Simulation summary

1. O at the (20$\bar{2}$1)[1$\bar{2}$10] symmetric tilt boundary in hexagonal close-packed Ru, interstitial solute, 1.39×10¹⁴ atoms/cm²: LAK + Landauer transport (remark: the same calculation in r2SCAN missed its lab check on pure metals' clean boundaries; may not be converged) specific resistance added to the clean boundary's 0.061 fΩ m², specific resistance 0.527 fΩ m², mean electron reflection probability 44.3 %, Landauer conductance per area 0.8392 ×10¹⁵ S/m²